First-principles data

Crystal, Space group, System, Functional, Remark, Result
Si2CN4, "Aea2, orthorhombic", "Au-for-Si substitution, using elemental reference phases for the atomic chemical potentials", r²SCAN with HSE06 band edges, not converged with the cell's size; not checked against measurements, formation energy with Fermi level in mid gap 8.11 eV; most stable charge with Fermi level in mid gap -2 e
WO3, "P2_1/c, monoclinic", "Ir-for-W substitution, using elemental reference phases for the atomic chemical potentials", HSE06, a hybrid suits this metal reservoir poorly; not checked against measurements, formation energy with Fermi level in mid gap 7.63 eV; most stable charge with Fermi level in mid gap -1 e; formation energy with Fermi level at valence band top (charge +3) 5.84 eV; formation energy with Fermi level at valence band top (charge +2) 5.99 eV; formation energy with Fermi level at valence band top (charge +1) 6.83 eV; formation energy with Fermi level at valence band top (charge 0) 7.69 eV
HfZrO4, P-1, "interstitial K, an ordered alloy, with the pure elements as reservoirs", rev-vdW-DF2 with HSE06 band edges, a lower state may be missing; not checked against measurements, formation energy with Fermi level in mid gap 3.89 eV; most stable charge with Fermi level in mid gap 1 e
ordered Mg0.25Zn0.75Se, "P-43m, cubic", "Rh-for-Zn substitution, ordered alloy, chemical potentials referenced to the elemental phases", HSE06, a hybrid suits this metal reservoir poorly; not checked against measurements, formation energy with Fermi level in mid gap 2.03 eV; most stable charge with Fermi level in mid gap 0.00 e; formation energy with Fermi level at valence band top (charge +1) 1.64 eV; formation energy with Fermi level at valence band top (charge 0) 2.03 eV; formation energy with Fermi level at valence band top (charge -1) 4.10 eV
ordered Ga0.75Al0.25P, "P-43m, cubic", "Zn-for-Al substitution, ordered alloy, chemical potentials referenced to the elemental phases", HSE06, not checked against measurements, formation energy with Fermi level in mid gap 0.89 eV; most stable charge with Fermi level in mid gap -1 e; formation energy with Fermi level at valence band top (charge -1) 2.03 eV
rhombohedral YOF, R-3m, "interstitial Ni, with the pure elements as reservoirs", HSE06, a lower state may be missing; a hybrid suits this metal reservoir poorly; not checked against measurements, formation energy with Fermi level in mid gap 2.67 eV; most stable charge with Fermi level in mid gap 1 e; formation energy with Fermi level at valence band top (charge +4) -4.14 eV; formation energy with Fermi level at valence band top (charge +3) -3.96 eV; formation energy with Fermi level at valence band top (charge +2) -3.34 eV; formation energy with Fermi level at valence band top (charge +1) -0.65 eV
ordered GeSe0.25S0.75, "P-1, triclinic", "I-for-S substitution, ordered alloy, 2i site 3-fold coordinated by Ge, average bond length 2.43 Å, elemental reservoirs", r²SCAN+rVV10 with HSE06 band edges, not converged with the cell's size; not checked against measurements, formation energy with Fermi level in mid gap 1.21 eV; most stable charge with Fermi level in mid gap 1 e
ordered In0.25Al0.75As, "P-43m, cubic", "Pd-for-Al substitution, ordered phase of the alloy, optimal growth conditions for incorporation, chemical potentials of -0.75 eV (Pd) and -1.11 eV (Al) relative to their elemental references", r²SCAN with HSE06 band edges, not checked against measurements, formation energy with Fermi level in mid gap 2.02 eV
luzonite Ga0.75Al0.25As, "P-43m, cubic", "vanadium-for-Ga substitution, ordered alloy, chemical potentials referenced to the elemental phases", r²SCAN with HSE06 band edges, not checked against measurements, formation energy with Fermi level in mid gap 0.77 eV; most stable charge with Fermi level in mid gap 0.00 e
Dy2O3, Ia-3, "Na on Dy's site, on the 8a site with 6 O neighbours at a mean 2.28 Å, with the pure elements as reservoirs", HSE06, the guest's 4f shell is frozen; not checked against measurements, formation energy with Fermi level in mid gap 6.51 eV; most stable charge with Fermi level in mid gap -2 e; formation energy with Fermi level at valence band top (charge +2) 7.94 eV; formation energy with Fermi level at valence band top (charge 0) 9.88 eV; formation energy with Fermi level at valence band top (charge -1) 10.89 eV; formation energy with Fermi level at valence band top (charge -2) 11.97 eV
ordered In0.25Al0.75P, "P-43m, cubic", "Na-for-Al substitution, ordered alloy, chemical potentials referenced to the elemental phases", r²SCAN with HSE06 band edges, not checked against measurements, formation energy with Fermi level in mid gap 2.98 eV; most stable charge with Fermi level in mid gap -2 e
HfSiO4, "I4_1/amd, tetragonal", "Br-for-O substitution, using elemental reference phases for the atomic chemical potentials", rev-vdW-DF2 with HSE06 band edges, not converged with the cell's size; not checked against measurements, formation energy with Fermi level in mid gap 7.16 eV; most stable charge with Fermi level in mid gap 1 e